Calculated properties

According to DFT (r2SCAN), Nb3 Ta8 (C2/m, #12) has an a of 15.54 Å, a b-axis lattice constant of 4.662 Å, a c of 5.489 Å, a calculated density of 14.42 g/cm³, a mean distance to the closest neighbouring atom of 2.838 Å and a β (conventional cell) of 90.22 deg. According to DFT (r2SCAN), ilmenite-type CuVO3 (R-3) has an a of 4.935 Å, a c of 14.06 Å, a calculated density of 5.458 g/cm³, a mean distance to the closest neighbouring atom of 1.830 Å, a minimum first-shell coordination distance d$_{min}$ of O of 1.781 Å and a longest center-to-vertex distance in the O coordination polyhedron of 2.236 Å. According to DFT (r2SCAN), Ag8 Bi1 In3 (R3m, #160) (remark: doubtful: the k-mesh, or the interpolation on it, may be too coarse) has an a of 5.573 Å and a c of 27.34 Å. At the DFT (r2SCAN) level, T1-pentamolybdenum trisilicide (at a pressure of 4 GPa) shows an a of 9.605 Å, a c of 4.868 Å, a calculated density of 8.342 g/cm³, a mean distance to the closest neighbouring atom of 2.495 Å, a minimum first-shell coordination distance d$_{min}$ of Si of 2.434 Å and a longest center-to-vertex distance in the Si coordination polyhedron of 2.787 Å. When Mo5Si3 (tI32, I4/mcm) at ambient pressure is measured, a = 9.62 Å. When Mo5Si3 (tetragonal, I4/mcm) at ambient pressure is measured, the density is 8.24 g/cm³.